DFT results

We ran r2SCAN on Ca6MgHg2 (I4/mcm, #140) and found that its V/N is 33.6 Å³ per atom.

We ran r2SCAN+U on CaFeO2 (P4/mmm, #123) and found that its total magnetic moment per atom is 0.00 Bohr magnetons per atom.

When LiMnF4 (P-1, #2) is calculated with r2SCAN+U, the formation energy from the elements is -2.89 eV per atom.

When CaPd3Al2 (Imma, #74) (spin polarization neglected) is calculated with r2SCAN, the formation energy from the elements is -0.89 eV per atom.

When NbSn12 (Cmmm, #65) is calculated with r2SCAN (remark: the magnetic order is undecided), the largest atom-resolved magnetic moment is 0.27 Bohr magnetons, the μ_0M_s is 0.00 T, the abs(P(EF)) is 0.0 % and the magnetic energy difference ΔE = E_other − EFM (lowest-energy other order) is -3 meV per magnetic atom.

When ThSnF6 (P2) is calculated with r2SCAN, the total magnetic moment per atom is 0.00 Bohr magnetons per atom.

We ran r2SCAN on EuBe2As2 (P-3m1, #164) and found that its G is 49.1 GPa and its E-modulus is 120 GPa.

We ran PBE on UMo3C4 (Pm-3n, #223) and found that its formation energy from the elements is 0.42 eV per atom.

We ran r2SCAN on Eu2ScP2Cl (P-3m1) and found that its V/N is 23.9 Å³ per atom.

We ran r2SCAN on NaZrS2 (R-3m, #166) and found that its compression modulus is 65 GPa.

When defect chalcopyrite mercury gallium telluride is calculated with r2SCAN, the V/N is 32.7 Å³ per atom.

When HgAuSCl (P2_1/m, #11) is calculated with HSE06, the calculated electronic band gap is 3.31 eV.

When KAu (Pm-3m) is calculated with PBE, the V/N is 32.4 Å³ per atom.

We ran r2SCAN+U on LiFe2F6 (P2, #3) and found that its density is 3.79 g/cm^3 and its energy above the convex hull of competing phases is 23 meV atom⁻¹.

When NiMo2O7 (P2_1, #4) is calculated with PBE, the formation energy from the elements is -1.70 eV per atom.

When PdTa2S6 (C2/m, #12) is calculated with rev-vdW-DF2, the formation energy from the elements is -0.92 eV per atom.